r²SCAN+rVV10 run on Zr8CsSi8Sb4Te4 [No. 65] finished: bulk modulus = 57 GPa
r2SCAN run on Zr21Si6C6N22 [R-3m] finished: bulk modulus = 250 GPa
r2SCAN run on Si3O6S [P21] finished: bulk modulus = 24 GPa
r²SCAN+U+rVV10 run on copper(II) nitrate [No. 61] finished: bulk modulus = 41 GPa
r2SCAN run on MnFeSb [F-43m] finished: bulk modulus = 84 GPa
r2SCAN run on Al2MgSiP4 [No. 121] finished: bulk modulus = 85 GPa
r²SCAN+rVV10 run on ordered IrAsTe0.5Se0.5 [No. 4] finished: bulk modulus = 162 GPa
r2SCAN run on Ni15Hf3Mg3Si7 [No. 160] finished: bulk modulus = 171 GPa
r2SCAN run on W2Ta14CsSi16N40 [No. 5] finished: bulk modulus = 83 GPa
r²SCAN+rVV10 run on GaBiBa2O6 [No. 225] finished: bulk modulus = 143 GPa
r2SCAN run on Pd15ZnBi4 [P4/mmm] finished: bulk modulus = 146 GPa
r2SCAN run on Ta2CsSe4 [No. 25] finished: bulk modulus = 44 GPa
r2SCAN run on Sc3TiTa4C8 [R-3m] finished: bulk modulus = 258 GPa
r²SCAN+rVV10 run on In3Sc8Ca3S16 [No. 194] finished: bulk modulus = 54 GPa
r2SCAN run on MgPdTeO6 [Pnc2] finished: bulk modulus = 179 GPa
r²SCAN+rVV10 run on KC7Bi3 [No. 175] finished: bulk modulus = 57 GPa
LDA run on Hf2Sc2HgN3 [No. 194] finished: bulk modulus = 194 GPa
r²SCAN+U run on VCr3O6 [No. 148] finished: bulk modulus = 231 GPa
r²SCAN+rVV10 run on β-tetraphosphorus trisulfide diiodide finished: bulk modulus = 12 GPa
r²SCAN+rVV10 run on Bi5Er8Pb3Te24 [No. 8] finished: bulk modulus = 29 GPa
r2SCAN run on ZrZnK2Se3S [No. 8] finished: bulk modulus = 39 GPa
r2SCAN run on NaNb6O5(BO3)2 [P-3m1] finished: bulk modulus = 66 GPa
PBEsol run on strontium orthoplumbate [No. 55] finished: bulk modulus = 102 GPa
r2SCAN run on Pb4Pt3Pd [No. 194] finished: bulk modulus = 105 GPa
r2SCAN run on Ti6N7 [No. 164] finished: bulk modulus = 287 GPa
PBEsol run on Zn2MgF6 [No. 136] finished: bulk modulus = 106 GPa
r2SCAN run on BeCs2O2 [No. 139] finished: bulk modulus = 28 GPa
r2SCAN run on ReVSi4 [No. 11] finished: bulk modulus = 205 GPa
r2SCAN run on Ta2Y2O5N2 [No. 98] finished: bulk modulus = 183 GPa
r²SCAN+U run on Al2Ni2KGe2SbO12 [No. 2] finished: bulk modulus = 63 GPa
r2SCAN run on MoPt2-type Pt2V [No. 71] finished: bulk modulus = 240 GPa
r2SCAN run on MgRbSb [No. 194] finished: bulk modulus = 22 GPa